Computed values

bare TiN(100) surface, reaction [CH3S]* + Mo(CO)6 → [CH3S]Mo(CO)5* + CO at a full inhibitor layer of methanethiol (bound by MeSH → CH3S* + ½ H2; 6.2 per nm²), less one molecule per cell,, 1.78 nm² cell; r2SCAN+rVV10; Bader net atomic charge of the reacting S at the saddle point -0.47 e; Bader net atomic charge of the reacting Mo at the saddle point 1.42 e; Bader net atomic charge of the reacting C at the saddle point 1.15 e
amorphous HfO2 with 6.7×10¹⁴ OH/cm², reaction SiH3(nBu) → SiH2(nBu)* + H* (with one of the surface's OH pulled off it and onto the Si in the product's settled form, so that the unit has no bond to the surface; SiH3(nBu) = butylsilane), 1.19 nm² cell; r2SCAN+rVV10 (remark: this method missed its lab check on barriers; one patch of a glass that a learned potential made); activation barrier from the adsorbed state 0.96 eV; ETS relative to the separated reactants 0.12 eV
amorphous SiO2 with 4.1×10¹⁴ OH/cm², trihydrido(trimethylamine)aluminium adsorbed on a full inhibitor layer of (dimethylamino)trimethylsilane (bound by SiMe3(NMe2) + H* → SiC3H9* + C2H7N; 2.8 per nm²), 1.45 nm² cell; optB88-vdW//r2SCAN+rVV10 (remark: not checked against measurements; one patch of a glass that a learned potential made; the slab has a lower form); ΔE_ads for the molecularly adsorbed state (negative = stable) -0.60 eV
clean (0001) surface of ruthenium, reaction [C6H17N2Si]* + CoCp2 → C5H5* + [C6H17N2Si]Co(C5H5)* (CoCp2 = bis(cyclopentadienyl)cobalt) at a full inhibitor layer of bis(dimethylamino)dimethylsilane (bound by SiMe2(NMe2)2 → SiC6H17N2* + ½ H2; 1.9 per nm²), 1.57 nm² cell; r2SCAN+rVV10 (remark: not checked against measurements; from a constrained structure, not a true saddle); ETS relative to the separated reactants 1.57 eV; activation barrier from the adsorbed state 2.30 eV